Simulation summary

a single gold atom on the (100) face of palladium was studied in DFT-PBEsol (remark: the same calculation in r2SCAN+rVV10 missed its lab check on metal adatoms), where its E_b of the adatom relative to the free atom (negative = bound) equals -3.637 eV. Within RPBE, a single osmium atom on the (111) face of rhodium (remark: the same calculation in r2SCAN+rVV10 missed its lab check on metal adatoms; functionals disagree on its spin) is found to have an E_b of the adatom relative to the free atom (negative = bound) of -4.742 eV.